DFT results

[DFT-r2SCAN] Hf3CuAu2In3 [P-4m2]: formation enthalpy = -0.41 eV per atom
[r²SCAN+U] KFe2SbO5 [P3]: formation enthalpy = -1.66 eV per atom
[r²SCAN+U] Tl2NiMnCl6 [P4/mmm]: formation enthalpy = -1.27 eV per atom
[DFT-PBE] LaMn2Si2 [I4/mmm]: formation enthalpy = -0.53 eV per atom
[DFT-r2SCAN] K2GeAs2 [Ibam]: formation enthalpy = -0.52 eV per atom
[DFT-r2SCAN] KCl3 [R-3m]: formation enthalpy = -1.15 eV per atom
[DFT-PBE] TiCoP [Pnma]: formation enthalpy = -1.16 eV per atom
[DFT-r2SCAN] AlP2O5N [F222]: formation enthalpy = -2.23 eV per atom
[r²SCAN+rVV10] K3Na2Se4I [R-3m]: formation enthalpy = -1.17 eV per atom
[DFT-r2SCAN] SrCaSn [P-62m]: formation enthalpy = -0.78 eV per atom
[HSEsol] RbKPdI6 [F-43m]: formation enthalpy = -0.84 eV per atom
[r²SCAN+U+rVV10] Mn(OH)F2 [Imm2]: formation enthalpy = -2.11 eV per atom
[DFT-r2SCAN] Cr2AsP3 [P21]: formation enthalpy = -0.37 eV per atom
[DFT-r2SCAN] TiMnSi [Pnma]: formation enthalpy = -0.65 eV per atom
[r²SCAN+U] CoTiAs2O6 [P-31c]: formation enthalpy = -1.92 eV per atom
[DFT-r2SCAN] Ca2LaCu6 [P6/mmm]: formation enthalpy = -0.11 eV per atom
[DFT-HSE06] Na2PdH3 [P4/mmm]: formation enthalpy = -0.27 eV per atom
[DFT-r2SCAN] Cu5Rh3O8 [R-3m]: formation enthalpy = -0.78 eV per atom
[DFT-PBE] K2Ag4S3 [C2/m]: formation enthalpy = -0.49 eV per atom
[DFT-r2SCAN] CaIrO3-type Mn2O3: formation enthalpy = -1.98 eV per atom; vs experimental value: Mn2O3 (phase not stated): formation enthalpy = -960 kJ/mol (298 K)
[DFT-PBE] ZrBr [C2/m]: formation enthalpy = -0.87 eV per atom
[DFT-r2SCAN] CoMnFeTaO6 [R3]: formation enthalpy = -2.11 eV per atom
[r²SCAN+rVV10] NbBr3F6 [C2]: formation enthalpy = -2.13 eV per atom
[r²SCAN+rVV10] NaBa2Te3 [C2/m]: formation enthalpy = -1.53 eV per atom
[DFT-r2SCAN] Ω-U2Mo: formation enthalpy = 0.04 eV per atom
[DFT-PBE] ScBC3 [Pmc21]: formation enthalpy = -0.24 eV per atom
[r²SCAN+U] RbCuNiF6 [F-43m]: formation enthalpy = -2.20 eV per atom
[DFT-r2SCAN] NaBaCd4 [F-43m]: formation enthalpy = -0.24 eV per atom
[DFT-r2SCAN] VSbO4 [P-421m]: formation enthalpy = -2.08 eV per atom
[DFT-r2SCAN] Cu3Co4MnO12 [Im-3]: formation enthalpy = -1.07 eV per atom
[DFT-r2SCAN] K2CrSe2 [Immm]: formation enthalpy = -1.11 eV per atom
[DFT-PBE] AgCl9 [P1]: formation enthalpy = -0.14 eV per atom